First-principles data

gas-phase reaction Se(NHtBu)2 → Se(NHtBu) + NHtBu by a collision-limit estimate on PBE0-D3(BJ) (remark: not checked against measurements) → log10 of the upper-bound first-order rate constant (s⁻¹) in the high-pressure limit at 200 °C -0.9, log10 of the upper-bound first-order rate constant (s⁻¹) in the high-pressure limit at 300 °C 3.0, log10 of the upper-bound first-order rate constant (s⁻¹) in the high-pressure limit at 400 °C 5.7